Computed values

Formula, Method, Mean Bader basin volume (Bi) [Å³], Mean Bader basin volume (Nb) [Å³], Mean Bader basin volume (O) [Å³]
orthorhombic BiNbO4, r²SCAN, 19.8, 9.2, 13.8